Simulation summary

The (100) surface of BaRh2GeP in I4mm (8.0 Å film) was studied in r2SCAN, where its work function equals 3.88 eV.
The (010) surface of Y5HfN6 in C2/m (5.1 Å film) was studied in HSE06, where its work function equals 2.19 eV.
Sc4IrCoNi2(11-20) in R-3m (8.9 Å slab) was studied in PBEsol, where its work function equals 3.83 eV.
Within r2SCAN+SOC, the (010) surface of NbPtGe in Pnma (5.9 Å film) is found to have a work function of 4.52 eV.
Ti4In2C(001) in I41/amd (6.4 Å slab) was studied in HSE12s, where its work function equals 3.87 eV.
Within optB88-vdW, Ti2WRu(110) in P4/mmm (10.9 Å slab) is found to have a work function of 4.61 eV.
Within r2SCAN, NbWMo2(010) in Immm (9.0 Å slab) is found to have a work function of 4.58 eV.
A (11-20) film of Ba5Sr2 (≈10-Å-thick layer, film plane {110} in the underlying cubic frame, outermost Ba exchanged for K) was studied in HSE06, where its work function equals 2.29 eV.